## CoNiBe₂ [Fm3̄m]
phonons alone in PBEsol, at 300 K results
electron mean free path at 300 K: 23.9 nm

## Pd₂CuIn [P4/mmm]
phonons alone in PBEsol, at 300 K results
electron mean free path at 300 K: 27.9 nm

## LiPtH₂ [R3̄m]
phonons alone in PBEsol, at 300 K results
electron mean free path at 300 K: 31.6 nm

## ThSnSe [P4/nmm]
phonons alone in PBEsol, at 300 K results
electron mean free path at 300 K: 17.3 nm